1. Si8CGe7 (Pm, No. 6): WC average DOS within approximately ±0.4 eV of the Fermi level 0.082 states/eV per atom